Computed values

Q: What does PET-MAD-S 1.6 (machine-learned potential) give for the Nb-Al compound Nb4Al3 (P6/mmm)?
A: The elastic stiffness coefficient c44 is 106.5 GPa, the Poisson's ratio (Voigt–Reuss–Hill average) is 0.216, the vL (polycrystal) is 6.716 km/s, the vt (polycrystal) is 4.042 km/s and the ΘD (elastic) is 520.4 K.

Q: What does MACE-MPA-0 (machine-learned potential) give for the Ta-Rh-Ni-Mn compound TaRhNiMn (I-4m2) (remark: not the ground state)?
A: The elastic stiffness coefficient c44 is 105.5 GPa, the Poisson's ratio (Voigt–Reuss–Hill average) is 0.313, the vL (polycrystal) is 4.883 km/s, the vt (polycrystal) is 2.548 km/s and the ΘD (elastic) is 352.4 K.

Task: estimate the rev-vdW-DF2 result for Ge2Bi2Se5 (R3m).
Answer: elastic stiffness coefficient c44 7.55 GPa and Poisson's ratio (Voigt–Reuss–Hill average) 0.333

Q: What does PET-MAD-S 1.6+D3(BJ) (machine-learned potential) give for Rb2TaSCl5 (I4mm)?
A: The elastic stiffness coefficient c44 is 10.65 GPa, the Poisson's ratio (Voigt–Reuss–Hill average) is 0.293, the vL (polycrystal) is 2.808 km/s, the vt (polycrystal) is 1.519 km/s and the ΘD (elastic) is 167.3 K.

Task: estimate the PBEsol result for the Mg-Ta-Ru compound MgTaRu2 (Fm-3m).
Answer: elastic stiffness coefficient c44 98.96 GPa, Poisson's ratio (Voigt–Reuss–Hill average) 0.304, vL (polycrystal) 5.530 km/s, vt (polycrystal) 2.936 km/s and ΘD (elastic) 397.3 K

Task: estimate the PET-OMat-S (machine-learned potential) result for NaIrSe2 (sodium iridium selenide) (P-3m1).
Answer: elastic stiffness coefficient c44 21.32 GPa, Poisson's ratio (Voigt–Reuss–Hill average) 0.270, vL (polycrystal) 3.750 km/s, vt (polycrystal) 2.106 km/s and ΘD (elastic) 252.2 K

Q: What does PBEsol give for CsNa2LaCl6 (cesium sodium lanthanum chloride) (R3)?
A: The elastic stiffness coefficient c44 is 6.53 GPa, the Poisson's ratio (Voigt–Reuss–Hill average) is 0.328, the vL (polycrystal) is 2.767 km/s, the vt (polycrystal) is 1.399 km/s and the ΘD (elastic) is 149.8 K.

Task: estimate the PBEsol result for LiTaRuSn (F-43m).
Answer: elastic stiffness coefficient c44 106.8 GPa, Poisson's ratio (Voigt–Reuss–Hill average) 0.297, vL (polycrystal) 5.088 km/s, vt (polycrystal) 2.736 km/s and ΘD (elastic) 366.1 K

Task: estimate the PET-OMAD-S (machine-learned potential) result for ZrGaSi2 (zirconium gallium silicide) (I4/mmm).
Answer: elastic stiffness coefficient c44 48.65 GPa and Poisson's ratio (Voigt–Reuss–Hill average) 0.289

Task: estimate the PET-OMAD-S (machine-learned potential) result for AlZr2Au3 (P4/mmm).
Answer: elastic stiffness coefficient c44 67.00 GPa and Poisson's ratio (Voigt–Reuss–Hill average) 0.388

Task: estimate the rigid-ion Morse (force field) result for ZrSi2O6 (P-31m).
Answer: elastic stiffness coefficient c44 178.9 GPa, Poisson's ratio (Voigt–Reuss–Hill average) 0.281, vL (polycrystal) 10.15 km/s, vt (polycrystal) 5.601 km/s and ΘD (elastic) 870.8 K

Task: estimate the PET-OMat-S (machine-learned potential) result for In2GaPSb2 (P3m1).
Answer: elastic stiffness coefficient c44 19.87 GPa, Poisson's ratio (Voigt–Reuss–Hill average) 0.277, empirically estimated Vickers hardness 3.479 GPa, vL (polycrystal) 3.813 km/s, vt (polycrystal) 2.119 km/s and ΘD (elastic) 223.8 K

Q: What does MACE-MPA-0 (machine-learned potential) give for Zr6C2B (P-31m)?
A: The elastic stiffness coefficient c44 is 32.53 GPa and the Poisson's ratio (Voigt–Reuss–Hill average) is 0.298.

Task: estimate the PBEsol result for CsLiSe (P42/mmc).
Answer: elastic stiffness coefficient c44 -124.1 GPa

Task: estimate the PET-OMAD-S (machine-learned potential) result for the Zn-Pt-Pd compound ZnPtPd2 (P4/mmm).
Answer: elastic stiffness coefficient c44 92.62 GPa, Poisson's ratio (Voigt–Reuss–Hill average) 0.372, vL (polycrystal) 4.312 km/s, vt (polycrystal) 1.947 km/s and ΘD (elastic) 269.6 K

Task: estimate the PET-MAD-S 1.6 (machine-learned potential) result for the Ca-Ag-Zn-Hg compound Ca2Ag8ZnHg (P-6m2).
Answer: elastic stiffness coefficient c44 23.67 GPa, Poisson's ratio (Voigt–Reuss–Hill average) 0.328, vL (polycrystal) 3.541 km/s, vt (polycrystal) 1.794 km/s and ΘD (elastic) 217.2 K

Task: estimate the PET-OMAD-S (machine-learned potential) result for Ca2SnSe3 (P-3m1).
Answer: elastic stiffness coefficient c44 42.14 GPa, Poisson's ratio (Voigt–Reuss–Hill average) 0.253, vL (polycrystal) 4.417 km/s, vt (polycrystal) 2.540 km/s and ΘD (elastic) 283.7 K

Task: estimate the PBEsol result for LiAuTe2 (P3m1).
Answer: elastic stiffness coefficient c44 1.17 GPa, free-carrier plasma energy averaged over all directions 4.355 eV, in-plane Drude plasma frequency 5.279 eV, intraband plasma frequency ωp (E ∥ c) 1.069 eV, mean ρ0 × λ over crystal directions 16.98 10⁻¹⁶ Ω m² and ρλ figure of merit for basal-plane transport 11.55 10⁻¹⁶ Ω m²

Q: What does PET-OMAD-S (machine-learned potential) give for the Hf-Mo-Pt compound Hf2Mo3Pt (R-3m)?
A: The elastic stiffness coefficient c44 is 89.94 GPa, the Poisson's ratio (Voigt–Reuss–Hill average) is 0.305, the vL (polycrystal) is 4.931 km/s, the vt (polycrystal) is 2.611 km/s and the ΘD (elastic) is 336.2 K.

Q: What does HISS give for the Mg-La-Y-Al compound MgLaYAl (F-43m)?
A: The elastic stiffness coefficient c44 is 59.41 GPa, the Poisson's ratio (Voigt–Reuss–Hill average) is 0.201, the vL (polycrystal) is 4.907 km/s, the vt (polycrystal) is 3.003 km/s and the ΘD (elastic) is 328.8 K.

Task: estimate the PET-OMAD-S (machine-learned potential) result for Zr2TiN (P63/mmc).
Answer: elastic stiffness coefficient c44 46.62 GPa, Poisson's ratio (Voigt–Reuss–Hill average) 0.283, vL (polycrystal) 5.819 km/s, vt (polycrystal) 3.203 km/s and ΘD (elastic) 418.7 K

Q: What does PET-MAD-S 1.6 (machine-learned potential) give for HfZr2N3 (P-6m2)?
A: The elastic stiffness coefficient c44 is 146.0 GPa, the Poisson's ratio (Voigt–Reuss–Hill average) is 0.204, the vL (polycrystal) is 6.989 km/s, the vt (polycrystal) is 4.260 km/s and the ΘD (elastic) is 614.3 K.

Task: estimate the MACE-MPA-0 (machine-learned potential) result for the Hf-Co compound Hf2Co (I4/mcm).
Answer: elastic stiffness coefficient c44 31.25 GPa and Poisson's ratio (Voigt–Reuss–Hill average) 0.376

Q: What does PET-OMat-S (machine-learned potential) give for Al2NP (P3m1)?
A: The elastic stiffness coefficient c44 is 54.54 GPa, the Poisson's ratio (Voigt–Reuss–Hill average) is 0.275, the empirically estimated Vickers hardness is 9.033 GPa, the vL (polycrystal) is 8.454 km/s, the vt (polycrystal) is 4.712 km/s and the ΘD (elastic) is 630.0 K.